Computed values

gaseous P(nPr)3 was studied in PBE0-D3(BJ), where its r(P-C) between the central atom and the ligand equals 1.848 angstrom, its intrinsic atomic orbital (IAO) charge of the central P atom equals 0.52 e and its Bader charge of the central P atom equals 1.49 e.

gaseous P(CF3)⁺ (doublet, rearranged, cation of: (trifluoromethyl)phosphorus) was studied in ωB97X-D3(BJ), where its distance between P and C equals 1.819 angstrom.

gaseous PEt3 was studied in PBE0-D3(BJ), where its r(P-C) between the central atom and the ligand equals 1.849 angstrom, its intrinsic atomic orbital (IAO) charge of the central P atom equals 0.52 e and its Bader charge of the central P atom equals 1.49 e.

gaseous PMe2(OSiMe3)⁺ (doublet, cation of: dimethyl(trimethylsiloxy)phosphine) was studied in ωB97X-D3(BJ), where its distance from the phosphorus centre to a ligand carbon atom equals 1.787 angstrom, its distance between P and O equals 1.538 angstrom, its C–P–C angle equals 112 degrees, its minimum bond angle θ(C–P–O) equals 109 degrees and its largest ∠C–P–O equals 112 degrees.

gaseous PMeCl2 was studied in PBE0-D3(BJ), where its r(P-C) between the central atom and the ligand equals 1.824 angstrom, its r(P-Cl) between the central atom and the ligand equals 2.061 angstrom, its intrinsic atomic orbital (IAO) charge of the central P atom equals 0.69 e and its Bader charge of the central P atom equals 1.61 e.

gaseous P(vinyl)3 was studied in PBE0-D3(BJ), where its r(P-C) between the central atom and the ligand equals 1.812 angstrom, its intrinsic atomic orbital (IAO) charge of the central P atom equals 0.60 e and its Bader charge of the central P atom equals 1.71 e.